NiTiGeO₅ (space group Cc, No. 9) was studied in r2SCAN+U, where its density equals 5.33 g/cm³.
Within r2SCAN, Fe₄Ru₇PdSn₄ (space group P4̄3m, No. 215) is found to have a density of 10.52 g/cm³, an energy above competing phases of -2 meV/atom, a cohesive energy of 5.14 eV/atom and a states at Fermi level of 0.21 per eV per atom.